Calculated properties

## barium fluoride (No. 129), compare: structure
RPBE against the same structure results
ΔE (RPBE) relative to the lower-lying structure in the trial report: 83 meV atom⁻¹

## LiFe5O8 (F-43m), compare: structure
RPBE against the same structure results
ΔE (RPBE) relative to the lower-lying structure in the trial report: 95 meV atom⁻¹

## sodium antimonate (No. 167), compare: structure
RPBE against the same structure results
ΔE (RPBE) relative to the lower-lying structure in the trial report: 131 meV atom⁻¹

## aluminum phosphate (No. 70), compare: structure
RPBE against the same structure results
ΔE (RPBE) relative to the lower-lying structure in the trial report: -7 meV atom⁻¹

## Rb2KScF6 (R3), compare: structure
RPBE against the same structure results
ΔE (RPBE) relative to the lower-lying structure in the trial report: 19 meV atom⁻¹

## ZnCuZr (No. 74), compare: structure
RPBE against the same structure results
ΔE (RPBE) relative to the lower-lying structure in the trial report: 41 meV atom⁻¹

## CrAsO4 (I41md), compare: structure
RPBE against the same structure results
ΔE (RPBE) relative to the lower-lying structure in the trial report: 39 meV atom⁻¹

## LuLiO2 (No. 14), compare: structure
RPBE against the same structure results
ΔE (RPBE) relative to the lower-lying structure in the trial report: 79 meV atom⁻¹

## nickel monoaluminide (No. 198), compare: structure
RPBE against the same structure results
ΔE (RPBE) relative to the lower-lying structure in the trial report: 23 meV atom⁻¹